First-principles data

LDA predicts that the (110) face of AlAuTa2 (P4/mmm, No. 123) (6.0 Å film) (remark: doubtful: it includes the strain energy of another functional's geometry) has a surface energy γ of 2.6 J/m^2. HSEsol predicts that Au2Rb2SeTe (Amm2, No. 38) (remark: doubtful: the cells may differ in a second way, such as a distortion that only some of them made, so their differences needn't come from the stated change) has a theoretical lowest direct band-gap energy E_dir of 2.690 eV. HSE06 gives the (110) surface of Sc5CoNi4 (P4/mmm) (4.4 Å film) a mean density of states in a window of roughly ±0.2 eV centred on EF of 0.518 states/eV per atom, a spin polarisation in the vicinity of the Fermi level of -8.46 % and a highest spin magnetic moment among all atomic sites of 1.610 μB. SevenNet-l3i5 (machine-learned potential) gives MoAl (P4/nmm) a bulk elastic modulus of 159 GPa. LDA predicts that a H_O center (site 1 of 2) in SnMn2MgO6 (R3, No. 146) (1 in 24) has a total magnetization of the cell of 33 μB and a highest spin magnetic moment among all atomic sites of 4.665 μB. HSE06 gives the (110) surface of InBN2 (I-42d) (6.3 Å film) an average nearest-neighbour interatomic distance of 1.670 Å, a film thickness t from the outermost nuclear positions of 5.341 Å and a smallest interatomic separation of 1.458 Å. PBEsol gives the (110) face of vanadium nitride (I41md, No. 109) (4.7 Å film) a surface energy γ of 3.5 J/m^2. r2SCAN predicts that a neutral V_Pt center in Pt4Mo5 (I4/mmm, No. 139) (27-atom cell) has an avg. 1NN radial relaxation around the defect (+ outward, − inward) of -0.014 Å and a maximum change in position of a host atom of 0.104 Å. PET-OMat-S (machine-learned potential) gives GaAgMgCaSe4 (I-4, No. 82) a polycrystalline shear modulus in the Voigt-Reuss-Hill approximation of 10.64 GPa, a modulus of elasticity (Hill average) of 29.45 GPa, a maximum zone-centre vibrational frequency of the computational cell of 267.4 cm^-1, a ΔH_mix relative to Mg2AgGaSe4 (I-42m) and Ca2AgGaSe4 (I-42m) of -1.066 meV per atom, a Poisson's ratio (Voigt–Reuss–Hill average) of 0.384 and a polycrystalline P-wave velocity of 3.722 km/s. MS-PBEl predicts that Ni4RhSc (F-43m, No. 216) has a mean density of states in a window of roughly ±0.4 eV centred on EF of 1.203 states/eV per atom, a spin polarisation in the vicinity of the Fermi level of -36.35 % and a highest spin magnetic moment among all atomic sites of 0.511 μB. r2SCAN predicts that a Sb_Sn center in SnIn3 (I4/mmm, No. 139) (1 in 8) has a lattice parameter a of 4.742 Å, a lattice parameter c of 9.500 Å, an average bond length at the dopant site (12 nearest neighbors) of 3.364 Å and a volume change per atom of 0.304 %. r2SCAN gives strontium iron niobate (Fm-3m, No. 225) (remark: not the ground state) a theoretical largest gap near EF of 0.895 eV and a theoretical energy separation between the highest filled and lowest empty states of 0.895 eV. In the lab, it shows a band gap of 2.06 eV (cubic double perovskite).